DFT results

| compound | case | theory | remark | specific resistance added to the clean boundary's [fΩ m²] | specific resistance [fΩ m²] | mean electron reflection probability [%] | Landauer conductance per area [×10¹⁵ S/m²] |
|---|---|---|---|---|---|---|---|
| C at the Σ3 (112)[1-10] symmetric tilt grain boundary (coherent twin) in bcc W | interstitial, 1.36 solute atoms per nm² | r²SCAN + Landauer transport | this method missed its lab check on pure metals' clean boundaries; may not be converged | 0.024 | 1.02 | 46.1 | 0.4520 |
| silicon at the (001) twist boundary (Σ5) of fcc copper | substitutional at Cu site, 1.56 solute atoms/nm² | PBEsol + Landauer transport | the same calculation in r2SCAN missed its lab check on pure metals' clean boundaries; may not be converged | 0.050 | 0.210 | 18.9 | 0.8996 |
| F solute at the Σ9 (114)[11̄0] STGB in fcc Ir | substitutional at Ir site, 0.8 solute atoms/nm² | LAK + Landauer transport | the same calculation in r2SCAN missed its lab check on pure metals' clean boundaries; a lower structure may exist; may not be converged | 0.001 | 0.571 | 53.5 | 0.9364 |
| Mg impurity in a Σ7 [1̄11](321) symmetric tilt boundary of BCC Mo | substitutional at Mo site, 2.69 solute atoms/nm² | r²SCAN + Landauer transport | this method missed its lab check on pure metals' clean boundaries; may not be converged | 0.201 | 0.967 | 53.5 | 0.5535 |